{"formula": "clean GaN(0001) with N adatoms, strained by +1.5% in its plane", "case": "reaction 2 N (adatoms) → N2(g) (desorption of a group V dimer) at two adatoms in neighbouring hollows (bare N and bare N), not counting the cost of moving one adatom there from the 2×2 pattern, 1.08 nm² cell", "xc": "rev-vdW-DF2//r2SCAN+rVV10", "remark": "not checked against measurements; a spin crossing wasn't calculated; its electronic state is in doubt", "activation energy [eV]": 2.47}
{"formula": "monoclinic HfO₂", "sg": "P2₁/c", "case": "defect pair of H in an interstitial position and a Mg substitutional on Hf, charge 0, spin 1/2, about C1 symmetry, nucleus: O with 1 Mg at 2.13 Å and 3 Hf at 2.14 to 2.22 Å, 2.6 Å from the atom with the most spin", "xc": "r2SCAN on HSE06 geometries", "remark": "this charge is never the stable one; in a test radical the isotropic part was over 25% off the all-electron value", "Fermi contact hyperfine coupling a_iso of ¹⁷O [MHz]": -6.01, "electron–nuclear dipolar coupling constant T for ¹⁷O (A∥ = A_iso + 2T) [MHz]": -5.92}